According to r2SCAN, B₂Sc₄SeSn (P6̄m2) has a theoretical band gap of 0.00 eV.
According to PBEsol, Ga₂S₂Se₂Sr (Cccm) has a theoretical band gap of 2.11 eV.
According to HSE12s, NiTi₂ (I4/mcm) (at the lattice parameters of Hf₂Ni) has a theoretical band gap of 0.00 eV.
According to HSE06, MgPd₆Y (P4/mmm) (at the lattice parameters of CaMgPd₆) has a theoretical band gap of 0.00 eV.
According to LAK, TiAs (titanium arsenide) (P6₃/mmc) (+1.5% uniaxial strain parallel to [112̄0]) has a theoretical band gap of 0.00 eV.
According to HSE06, ordered Hf₀.₅Zr₁.₅Cu (P4mm) (at the lattice parameters of HfZr₃Au₂) has a theoretical band gap of 0.00 eV.
At the PBEsol+DMFT level, PtRuZnZr (F4̄3m) shows a theoretical band gap of 0.00 eV.
According to TPSSh, chalcopyrite silver aluminium sulfide (I4̄2d) has a theoretical band gap of 2.88 eV. In experiments on it, the band gap is 3.13 eV (chalcopyrite).